r²SCAN run on IrAu2Zn8 in Immm, #71 finished: mean Bader basin volume V_Bader of Ir = 20.4 Å³, mean Bader basin volume V_Bader of Au = 22.3 Å³, mean Bader basin volume V_Bader of Zn = 12.7 Å³
r²SCAN run on Ni7Ge4 in Imm2, #44 finished: mean Bader basin volume V_Bader of Ni = 11.0 Å³, mean Bader basin volume V_Bader of Ge = 13.8 Å³
r²SCAN run on Ca3CuAg in P2_1/m, #11 finished: mean Bader basin volume V_Bader of Ca = 17.9 Å³, mean Bader basin volume V_Bader of Cu = 32.0 Å³, mean Bader basin volume V_Bader of Ag = 53.7 Å³
r²SCAN run on La2PtSn3 in Pmm2, #25 finished: mean Bader basin volume V_Bader of La = 24.3 Å³, mean Bader basin volume V_Bader of Pt = 29.3 Å³, mean Bader basin volume V_Bader of Sn = 29.9 Å³
r²SCAN run on La4RhGa12 in Im-3m, #229 finished: mean Bader basin volume V_Bader of La = 21.6 Å³, mean Bader basin volume V_Bader of Rh = 22.0 Å³, mean Bader basin volume V_Bader of Ga = 20.1 Å³
r²SCAN run on Ti2TaIn in P4/mmm finished: mean Bader basin volume V_Bader of Ti = 12.6 Å³, mean Bader basin volume V_Bader of Ta = 23.4 Å³, mean Bader basin volume V_Bader of In = 25.0 Å³
r2SCAN+rVV10 run on Y7P3 in P6_3mc, #186 finished: mean Bader basin volume V_Bader of Y = 22.2 Å³, mean Bader basin volume V_Bader of P = 31.6 Å³
r²SCAN run on ordered BaMg0.75Zn0.25 in P4/mmm, #123 finished: mean Bader basin volume V_Bader of Ba = 35.3 Å³, mean Bader basin volume V_Bader of Mg = 45.7 Å³, mean Bader basin volume V_Bader of Zn = 40.2 Å³
r2SCAN+rVV10 run on RbCeAuSe3 in Cmcm, #63 finished: mean Bader basin volume V_Bader of Rb = 27.2 Å³, mean Bader basin volume V_Bader of Ce = 19.1 Å³, mean Bader basin volume V_Bader of Au = 24.1 Å³, mean Bader basin volume V_Bader of Se = 32.9 Å³
r2SCAN+rVV10 run on Tl2Hg2PaI6 in C2/m finished: mean Bader basin volume V_Bader of Tl = 34.2 Å³, mean Bader basin volume V_Bader of Hg = 42.5 Å³, mean Bader basin volume V_Bader of Pa = 22.5 Å³, mean Bader basin volume V_Bader of I = 48.0 Å³
r²SCAN run on La5Ir3Ga2 in I2_13, #199 finished: mean Bader basin volume V_Bader of La = 23.5 Å³, mean Bader basin volume V_Bader of Ir = 29.7 Å³, mean Bader basin volume V_Bader of Ga = 20.8 Å³
r2SCAN+rVV10 run on Tl3SnBr6 in R-3, #148 finished: mean Bader basin volume V_Bader of Tl = 34.2 Å³, mean Bader basin volume V_Bader of Sn = 18.5 Å³, mean Bader basin volume V_Bader of Br = 37.8 Å³
r²SCAN run on Ca2ScTaN4 in P2/m, #10 finished: mean Bader basin volume V_Bader of Ca = 11.4 Å³, mean Bader basin volume V_Bader of Sc = 8.8 Å³, mean Bader basin volume V_Bader of Ta = 10.2 Å³, mean Bader basin volume V_Bader of N = 14.5 Å³
r²SCAN run on LaMg2Ga4 in Immm, #71 finished: mean Bader basin volume V_Bader of La = 23.3 Å³, mean Bader basin volume V_Bader of Mg = 8.0 Å³, mean Bader basin volume V_Bader of Ga = 28.4 Å³
r²SCAN run on Ir2Ga13 in P-1, #2 finished: mean Bader basin volume V_Bader of Ir = 22.1 Å³, mean Bader basin volume V_Bader of Ga = 16.8 Å³
r²SCAN run on EuCrTeO6 in P-31c finished: mean Bader basin volume V_Bader of Eu = 16.3 Å³, mean Bader basin volume V_Bader of Cr = 7.4 Å³, mean Bader basin volume V_Bader of Te = 8.5 Å³, mean Bader basin volume V_Bader of O = 13.8 Å³
r²SCAN run on Pd2ZrSn in P6_3/mmc, #194 finished: mean Bader basin volume V_Bader of Pd = 19.7 Å³, mean Bader basin volume V_Bader of Zr = 14.6 Å³, mean Bader basin volume V_Bader of Sn = 20.1 Å³
r²SCAN run on Sc2Pd9Zn in P4/mmm, #123 finished: mean Bader basin volume V_Bader of Sc = 9.8 Å³, mean Bader basin volume V_Bader of Pd = 17.0 Å³, mean Bader basin volume V_Bader of Zn = 11.5 Å³
r²SCAN run on ordered Hf0.5Ti0.5O2 in P-1, #2 finished: mean Bader basin volume V_Bader of Hf = 9.9 Å³, mean Bader basin volume V_Bader of Ti = 7.0 Å³, mean Bader basin volume V_Bader of O = 12.1 Å³
r²SCAN run on NiPSe in P213 finished: mean Bader basin volume V_Bader of Ni = 10.9 Å³, mean Bader basin volume V_Bader of P = 16.1 Å³, mean Bader basin volume V_Bader of Se = 19.3 Å³
r²SCAN run on Mg5Pd6In in Immm, #71 finished: mean Bader basin volume V_Bader of Mg = 5.5 Å³, mean Bader basin volume V_Bader of Pd = 24.6 Å³, mean Bader basin volume V_Bader of In = 17.1 Å³
r²SCAN run on MgIn2Ga2 in P4/mbm, #127 finished: mean Bader basin volume V_Bader of Mg = 8.5 Å³, mean Bader basin volume V_Bader of In = 26.6 Å³, mean Bader basin volume V_Bader of Ga = 24.1 Å³
r²SCAN run on CaNiIrP2 in I-4m2, #119 finished: mean Bader basin volume V_Bader of Ca = 12.0 Å³, mean Bader basin volume V_Bader of Ni = 11.8 Å³, mean Bader basin volume V_Bader of Ir = 19.1 Å³, mean Bader basin volume V_Bader of P = 16.2 Å³
r²SCAN run on Fe3Co in R-3m, #166 finished: mean Bader basin volume V_Bader of Fe = 11.3 Å³, mean Bader basin volume V_Bader of Co = 11.8 Å³
r2SCAN+rVV10 run on C16H12FIO2S in P-1, #2 finished: mean Bader basin volume V_Bader of C = 10.5 Å³, mean Bader basin volume V_Bader of H = 6.5 Å³, mean Bader basin volume V_Bader of O = 15.7 Å³, mean Bader basin volume V_Bader of S = 16.0 Å³, mean Bader basin volume V_Bader of I = 48.4 Å³, mean Bader basin volume V_Bader of F = 15.7 Å³
r²SCAN run on IrZn8Ga2 in C2/m, #12 finished: mean Bader basin volume V_Bader of Ir = 20.5 Å³, mean Bader basin volume V_Bader of Zn = 14.4 Å³, mean Bader basin volume V_Bader of Ga = 16.3 Å³
r²SCAN run on Co2Ni in Cmcm, #63 finished: mean Bader basin volume V_Bader of Co = 10.5 Å³, mean Bader basin volume V_Bader of Ni = 10.8 Å³
r²SCAN run on Ni3Zn3Ge in R-3m finished: mean Bader basin volume V_Bader of Ni = 12.3 Å³, mean Bader basin volume V_Bader of Zn = 12.6 Å³, mean Bader basin volume V_Bader of Ge = 15.8 Å³
r²SCAN run on PtIn3Ga in C2/m, #12 finished: mean Bader basin volume V_Bader of Pt = 24.7 Å³, mean Bader basin volume V_Bader of In = 23.5 Å³, mean Bader basin volume V_Bader of Ga = 17.9 Å³
r2SCAN+rVV10 run on SrGdAuSe3 in Cmcm, #63 finished: mean Bader basin volume V_Bader of Sr = 19.3 Å³, mean Bader basin volume V_Bader of Gd = 17.0 Å³, mean Bader basin volume V_Bader of Au = 23.4 Å³, mean Bader basin volume V_Bader of Se = 30.7 Å³
r²SCAN run on In8Ga2Sn in C2/m, #12 finished: mean Bader basin volume V_Bader of In = 25.8 Å³, mean Bader basin volume V_Bader of Ga = 21.5 Å³, mean Bader basin volume V_Bader of Sn = 29.8 Å³
r2SCAN+rVV10 run on C4H16ClN8NpO6 in C2/c, #15 finished: mean Bader basin volume V_Bader of Np = 15.8 Å³, mean Bader basin volume V_Bader of C = 3.9 Å³, mean Bader basin volume V_Bader of O = 15.5 Å³, mean Bader basin volume V_Bader of N = 16.5 Å³, mean Bader basin volume V_Bader of H = 3.1 Å³, mean Bader basin volume V_Bader of Cl = 28.7 Å³